Q: What does r2SCAN give for Si on Hf's site in HfO2 in Pca21 (net spin 0 μB at charge 0 and 1 μB at charge -1, in a metastable form at charge 0) (remark: such values missed their lab check)?
A: The relaxation energy (charge 0, from the geometry of charge -1) is 1.98 eV, the Huang Rhys factor (charge 0, from the geometry of charge -1) is 47, the effective phonon energy (charge 0, along the 0/-1 configuration coordinate) is 39 meV, the effective phonon energy (charge -1, along the 0/-1 configuration coordinate) is 25 meV and the emission width at 0 K (hole capture at charge -1) is 0.48 eV.